[PBEsol+SOC] FeCuO3 (R-3) (remark: not the ground state): magnetization M = 0.56 μB per atom
[HSE] tetragonal Rb2VF4 (I4/mmm), Ba_{Rb}, 1 in 8 (remark: doubtful: it includes the strain energy of another functional's geometry): energy of substitution = 1.00 eV
[rev-vdW-DF2] Pd2SeS3 (P21) (remark: doubtful: it relaxed to a cell whose proportions differ from the given one's by over 8%): N(E) within ~0.4 eV of EF = 0.264 states/eV per atom
[HSE] D019 Fe3Ga (P63/mmc), (10-10) surface, 8.8 Å film: computed band gap = 0.00 eV
[HSE03] tetragonal CrMnAl (I4mm), vanadium-for-chromium substitution, 1 in 9: N(E) within ~0.4 eV of EF = 0.460 states/eV per atom
[GGA-PBEsol] hexagonal RuIr2Co9 (P-6m2): elastic stiffness c13 = 136.5 GPa, elastic stiffness c33 = 425.3 GPa, elastic stiffness c44 = 113.4 GPa, maximum local spin moment = 1.723 μB, isotropic Poisson ratio (VRH) = 0.279
[MACE-MPA-0 (machine-learned potential)] tetragonal ordered Ta2W2.5Mo0.5 (P4/mmm), Hf_{Ta} (site 1 of 2), 1 in 16: energy of substitution = 0.71 eV
[HISS] CaNi2Ga2, (100) film, about 8 Å thick, with Li for the outermost Ca: N(E) within ~0.2 eV of EF = 0.375 states/eV per atom